Calculated properties

amorphous In-Ga oxide (In:Ga = 1:5), 11 O atoms (those within 4 Å of the defect) at an O vacancy holding one H (charge -1; as H on metal; the missing O was bonded to 3 Ga; nearest metals Ga at 1.6 Å, Ga at 1.8 Å, Ga at 2.5 Å, Ga at 3.4 Å and Ga at 3.6 Å) / r2SCAN (remark: not checked against measurements; a learned potential made the glass; metals trap two of the electrons, and in HSE06 such forms are almost never as stable as charge +1; without the cell's charged background, about 0.2 eV higher per unit of positive charge) / mean initial-state O 1s binding-energy shift (relative to the same atoms without the defect): -0.20 eV
amorphous In-Ga-Zn-O (In:Ga:Zn = 2:1:3), 19 O atoms (those within 4 Å of the defect) at an O vacancy with one H 3.7 Å away (charge +1; as H on metal; the missing O was bonded to 3 In and 2 Zn; the metals nearest to the vacant site are Zn at 2.2 Å, In at 2.2 Å, In at 2.3 Å, In at 2.5 Å and Zn at 2.5 Å) / r2SCAN (remark: not checked against measurements; a learned potential made the glass; without the cell's charged background, about 0.2 eV higher per unit of positive charge) / mean initial-state O 1s binding-energy shift (relative to the same atoms without the defect): 0.01 eV
amorphous In-Ga-Zn oxide (In:Ga:Zn = 5:1:6), 12 O atoms (those within 4 Å of the defect) at an O vacancy (charge +2; the missing O was bonded to 2 In and 2 Zn; nearest metals Zn at 2.2 Å, In at 2.2 Å, Zn at 2.6 Å, In at 2.6 Å and Ga at 3.3 Å) / r2SCAN (remark: not checked against measurements; a learned potential made the glass; without the cell's charged background, about 0.2 eV higher per unit of positive charge) / mean initial-state O 1s binding-energy shift (relative to the same atoms without the defect): 0.19 eV
indium gallium oxide (amorphous, 1 In per 2 Ga), 108 O atoms, defect-free, quenched sample 5 / r2SCAN (remark: not checked against measurements; a learned potential made the glass) / mean initial-state O 1s binding-energy shift (of the 3 bonded to 1 In and 3 Ga, relative to the mean of all): 0.10 eV
amorphous In-Ga-Zn oxide (In:Ga:Zn = 2:3:1), 12 O atoms (those within 4 Å of the defect) at interstitial H (charge -1; as H on metal; nearest metals Zn at 1.6 Å, Zn at 1.8 Å, In at 2.6 Å, Ga at 3.1 Å and Ga at 3.4 Å) / r2SCAN (remark: not checked against measurements; a learned potential made the glass; usually not the lowest form at this charge; includes a lasting rearrangement of the glass; without the cell's charged background, about 0.2 eV higher per unit of positive charge) / mean initial-state O 1s binding-energy shift (relative to the same atoms without the defect): -0.04 eV
amorphous In-Ga-Zn-O (In:Ga:Zn = 4:1:1), 11 non-hydroxyl O atoms (those within 4 Å of the defect) at interstitial H (charge -1; as a hydroxyl; nearest metals In at 2.5 Å, In at 2.7 Å, In at 2.8 Å, In at 3.2 Å and In at 3.3 Å) / r2SCAN (remark: not checked against measurements; a learned potential made the glass; metals trap two of the electrons, and in HSE06 such forms are almost never as stable as charge +1; includes a lasting rearrangement of the glass; without the cell's charged background, about 0.2 eV higher per unit of positive charge) / mean initial-state O 1s binding-energy shift (relative to the same atoms without the defect): 0.02 eV
amorphous In-Ga-Zn-O (In:Ga:Zn = 2:1:2), 12 O atoms (those within 4 Å of the defect) at an O vacancy (charge 0; the missing O was bonded to 1 In, 1 Ga and 1 Zn; nearest metals Ga at 1.6 Å, In at 1.6 Å, Zn at 2.0 Å, In at 3.3 Å and Zn at 3.4 Å) / r2SCAN (remark: not checked against measurements; a learned potential made the glass) / mean initial-state O 1s binding-energy shift (relative to the same atoms without the defect): -0.04 eV
amorphous In-Ga-Zn-O (In:Ga:Zn = 1:1:4), 18 O atoms (those within 4 Å of the defect) at an O vacancy with one H 3.0 Å away (charge -1; as H on metal; the missing O was bonded to 1 In and 2 Zn; the metals nearest to the vacant site are In at 1.5 Å, Zn at 1.7 Å, Zn at 2.6 Å, Ga at 3.1 Å and Zn at 3.1 Å) / r2SCAN (remark: not checked against measurements; a learned potential made the glass; metals trap two of the electrons, and in HSE06 such forms are almost never as stable as charge +1; without the cell's charged background, about 0.2 eV higher per unit of positive charge) / mean initial-state O 1s binding-energy shift (relative to the same atoms without the defect): -0.10 eV
amorphous In-Ga-Zn-O (In:Ga:Zn = 1:2:1), 19 O atoms (those within 4 Å of the defect) at an O vacancy with one H 2.3 Å away (charge -1; as H on metal; the missing O was bonded to 1 In, 2 Ga and 1 Zn; the metals nearest to the vacant site are Ga at 1.6 Å, In at 1.7 Å, Ga at 2.5 Å, Zn at 2.6 Å and In at 3.7 Å) / r2SCAN (remark: not checked against measurements; a learned potential made the glass; metals trap two of the electrons, and in HSE06 such forms are almost never as stable as charge +1; without the cell's charged background, about 0.2 eV higher per unit of positive charge) / mean initial-state O 1s binding-energy shift (relative to the same atoms without the defect): -0.18 eV
gallium zinc oxide (amorphous, 1 Ga per 5 Zn), 10 O atoms (those within 4 Å of the defect) at an O vacancy (charge 0; the missing O was bonded to 2 Ga and 1 Zn; nearest metals Ga at 1.3 Å, Ga at 1.5 Å, Zn at 2.6 Å, Zn at 3.1 Å and Zn at 3.1 Å) / r2SCAN (remark: not checked against measurements; a learned potential made the glass) / mean initial-state O 1s binding-energy shift (relative to the same atoms without the defect): -0.08 eV
amorphous In-Ga-Zn oxide (In:Ga:Zn = 3:1:1), 12 non-hydroxyl O atoms (those within 4 Å of the defect) at interstitial H (charge -1; as a hydroxyl; nearest metals Ga at 2.4 Å, In at 2.5 Å, In at 2.6 Å, Ga at 2.9 Å and In at 3.1 Å) / r2SCAN (remark: not checked against measurements; a learned potential made the glass; it may ionize in a larger cell; metals trap two of the electrons, and in HSE06 such forms are almost never as stable as charge +1; includes a lasting rearrangement of the glass; without the cell's charged background, about 0.2 eV higher per unit of positive charge) / mean initial-state O 1s binding-energy shift (relative to the same atoms without the defect): 0.04 eV
gallium zinc oxide (amorphous, 1 Ga per 1 Zn), 12 O atoms (those within 4 Å of the defect) at an O vacancy (charge 0; the missing O was bonded to 3 Ga; nearest metals Ga at 1.5 Å, Ga at 1.9 Å, Ga at 2.1 Å, Zn at 3.2 Å and Zn at 3.6 Å) / r2SCAN (remark: not checked against measurements; a learned potential made the glass; includes a lasting rearrangement of the glass) / mean initial-state O 1s binding-energy shift (relative to the same atoms without the defect): -0.14 eV
gallium zinc oxide (amorphous, 1 Ga per 2 Zn), 11 non-hydroxyl O atoms (those within 4 Å of the defect) at interstitial H (charge +1; as a hydroxyl; nearest metals Ga at 2.4 Å, Zn at 2.5 Å, Zn at 2.6 Å, Zn at 2.8 Å and Ga at 2.9 Å) / r2SCAN (remark: not checked against measurements; a learned potential made the glass; includes a lasting rearrangement of the glass; without the cell's charged background, about 0.2 eV higher per unit of positive charge) / mean initial-state O 1s binding-energy shift (relative to the same atoms without the defect): 0.07 eV
indium gallium oxide (amorphous, 3 In per 1 Ga), 14 non-hydroxyl O atoms (those within 4 Å of the defect) at interstitial H (charge +1; as a hydroxyl; nearest metals Ga at 2.5 Å, In at 2.5 Å, Ga at 2.7 Å, In at 2.7 Å and Ga at 3.0 Å) / r2SCAN (remark: not checked against measurements; a learned potential made the glass; includes a lasting rearrangement of the glass; without the cell's charged background, about 0.2 eV higher per unit of positive charge) / mean initial-state O 1s binding-energy shift (relative to the same atoms without the defect): 0.04 eV
gallium zinc oxide (amorphous, 5 Ga per 1 Zn), 10 O atoms (those within 4 Å of the defect) at an O vacancy holding one H (charge +1; as H on metal; the missing O was bonded to 2 Ga and 1 Zn; nearest metals Ga at 1.7 Å, Zn at 2.0 Å, Ga at 2.5 Å, Ga at 2.8 Å and Ga at 3.2 Å) / r2SCAN (remark: not checked against measurements; a learned potential made the glass; without the cell's charged background, about 0.2 eV higher per unit of positive charge) / mean initial-state O 1s binding-energy shift (relative to the same atoms without the defect): 0.14 eV
amorphous In-Ga oxide (In:Ga = 2:1), 13 O atoms (those within 4 Å of the defect) at an O vacancy (charge 0; the missing O was bonded to 2 In and 1 Ga; nearest metals Ga at 1.6 Å, In at 2.0 Å, In at 2.6 Å, In at 3.1 Å and In at 3.4 Å) / r2SCAN (remark: not checked against measurements; a learned potential made the glass) / mean initial-state O 1s binding-energy shift (relative to the same atoms without the defect): 0.06 eV
amorphous In-Ga-Zn-O (In:Ga:Zn = 5:1:3), 13 non-hydroxyl O atoms (those within 4 Å of the defect) at interstitial H (charge -1; as a hydroxyl; nearest metals In at 2.5 Å, In at 2.5 Å, Zn at 2.5 Å, In at 2.6 Å and In at 2.7 Å) / r2SCAN (remark: not checked against measurements; a learned potential made the glass; it may ionize in a larger cell; metals trap two of the electrons, and in HSE06 such forms are almost never as stable as charge +1; includes a lasting rearrangement of the glass; without the cell's charged background, about 0.2 eV higher per unit of positive charge) / mean initial-state O 1s binding-energy shift (relative to the same atoms without the defect): -0.06 eV
amorphous InGaZnO4 generated with a cooling rate of 3 K/ps, 12 O atoms (those within 4 Å of the defect) at interstitial H (charge -1; as H on metal; nearest metals Ga at 1.8 Å, In at 1.9 Å, Ga at 2.6 Å, In at 2.8 Å and Zn at 3.5 Å) / r2SCAN (remark: not checked against measurements; a learned potential made the glass; usually not the lowest form at this charge; includes a lasting rearrangement of the glass; without the cell's charged background, about 0.2 eV higher per unit of positive charge) / mean initial-state O 1s binding-energy shift (relative to the same atoms without the defect): -0.04 eV
amorphous-phase In2O3, 108 O atoms, defect-free, quenched sample 5 / r2SCAN (remark: not checked against measurements; a learned potential made the glass) / mean initial-state O 1s binding-energy shift (of the 30 bonded to 3 In, relative to the mean of all): -0.27 eV / mean initial-state O 1s binding-energy shift (of the 76 bonded to 4 In, relative to the mean of all): 0.10 eV
amorphous In-Ga-Zn-O (In:Ga:Zn = 3:1:2), 12 non-hydroxyl O atoms (those within 4 Å of the defect) at interstitial H (charge +1; as a hydroxyl; nearest metals Zn at 2.5 Å, In at 2.5 Å, In at 2.8 Å, In at 2.9 Å and Ga at 2.9 Å) / r2SCAN (remark: not checked against measurements; a learned potential made the glass; without the cell's charged background, about 0.2 eV higher per unit of positive charge) / mean initial-state O 1s binding-energy shift (relative to the same atoms without the defect): 0.10 eV
indium zinc oxide (amorphous, 1 In per 5 Zn), 15 O atoms (those within 4 Å of the defect) at an O vacancy with one H 2.2 Å away (charge -1; as H on metal; the missing O was bonded to 4 Zn; the metals nearest to the vacant site are Zn at 1.6 Å, Zn at 1.6 Å, Zn at 1.9 Å, Zn at 2.3 Å and Zn at 3.4 Å) / r2SCAN (remark: not checked against measurements; a learned potential made the glass; it may ionize in a larger cell; metals trap two of the electrons, and in HSE06 such forms are almost never as stable as charge +1; without the cell's charged background, about 0.2 eV higher per unit of positive charge) / mean initial-state O 1s binding-energy shift (relative to the same atoms without the defect): -0.14 eV
indium zinc oxide (amorphous, 1 In per 3 Zn), 10 non-hydroxyl O atoms (those within 4 Å of the defect) at interstitial H (charge +1; as a hydroxyl; nearest metals Zn at 2.3 Å, In at 2.5 Å, In at 2.5 Å, In at 2.7 Å and In at 2.8 Å) / r2SCAN (remark: not checked against measurements; a learned potential made the glass; without the cell's charged background, about 0.2 eV higher per unit of positive charge) / mean initial-state O 1s binding-energy shift (relative to the same atoms without the defect): 0.14 eV
amorphous In-Ga-Zn oxide (In:Ga:Zn = 3:2:1), 13 O atoms (those within 4 Å of the defect) at interstitial H (charge -1; as H on metal; nearest metals Zn at 1.8 Å, In at 1.9 Å, Ga at 2.6 Å, Ga at 3.0 Å and In at 3.0 Å) / r2SCAN (remark: not checked against measurements; a learned potential made the glass; usually not the lowest form at this charge; without the cell's charged background, about 0.2 eV higher per unit of positive charge) / mean initial-state O 1s binding-energy shift (relative to the same atoms without the defect): -0.10 eV
amorphous Ga2O3, 11 non-hydroxyl O atoms (those within 4 Å of the defect) at interstitial H (charge -1; as a hydroxyl; nearest metals Ga at 2.5 Å, Ga at 2.6 Å, Ga at 3.1 Å, Ga at 3.1 Å and Ga at 3.2 Å) / r2SCAN (remark: not checked against measurements; a learned potential made the glass; metals trap two of the electrons; includes a lasting rearrangement of the glass; without the cell's charged background, about 0.2 eV higher per unit of positive charge) / mean initial-state O 1s binding-energy shift (relative to the same atoms without the defect): -0.18 eV
amorphous In-Ga-Zn-O (In:Ga:Zn = 1:4:1), 13 non-hydroxyl O atoms (those within 4 Å of the defect) at interstitial H (charge +1; as a hydroxyl; nearest metals Zn at 2.4 Å, Ga at 2.5 Å, Ga at 2.5 Å, In at 2.7 Å and In at 2.8 Å) / r2SCAN (remark: not checked against measurements; a learned potential made the glass; without the cell's charged background, about 0.2 eV higher per unit of positive charge) / mean initial-state O 1s binding-energy shift (relative to the same atoms without the defect): 0.17 eV
indium zinc oxide (amorphous, 1 In per 1 Zn), 13 O atoms (those within 4 Å of the defect) at an O vacancy (charge +2; the missing O was bonded to 1 In and 3 Zn; nearest metals In at 1.9 Å, Zn at 2.2 Å, Zn at 2.6 Å, Zn at 3.0 Å and Zn at 3.3 Å) / r2SCAN (remark: not checked against measurements; a learned potential made the glass; includes a lasting rearrangement of the glass; without the cell's charged background, about 0.2 eV higher per unit of positive charge) / mean initial-state O 1s binding-energy shift (relative to the same atoms without the defect): 0.23 eV
indium gallium oxide (amorphous, 1 In per 1 Ga), 11 O atoms (those within 4 Å of the defect) at an O vacancy (charge 0; the missing O was bonded to 1 In and 2 Ga; nearest metals In at 1.3 Å, Ga at 1.6 Å, In at 3.5 Å, Ga at 3.5 Å and Ga at 3.5 Å) / r2SCAN (remark: not checked against measurements; a learned potential made the glass; includes a lasting rearrangement of the glass) / mean initial-state O 1s binding-energy shift (relative to the same atoms without the defect): -0.10 eV
indium zinc oxide (amorphous, 2 In per 1 Zn), 11 O atoms (those within 4 Å of the defect) at an O vacancy (charge +2; the missing O was bonded to 3 In; nearest metals In at 2.1 Å, In at 2.5 Å, In at 2.8 Å, Zn at 3.0 Å and Zn at 3.3 Å) / r2SCAN (remark: not checked against measurements; a learned potential made the glass; includes a lasting rearrangement of the glass; without the cell's charged background, about 0.2 eV higher per unit of positive charge) / mean initial-state O 1s binding-energy shift (relative to the same atoms without the defect): 0.07 eV
a-HfO2/a-In3GaZn2O8 stack, model's 3 O atoms bonded to two Hf in the amorphous HfO2 in a stack / PBEsol on HSE06 geometries (remark: atoms' shifts narrowly missed their lab check; one small model of the interface) / mean initial-state O 1s binding-energy shift (relative to the mean line inside the amorphous HfO2): -0.58 eV / lowest initial-state O 1s binding-energy shift (relative to the mean line inside the amorphous HfO2): -0.73 eV / highest initial-state O 1s binding-energy shift (relative to the mean line inside the amorphous HfO2): -0.34 eV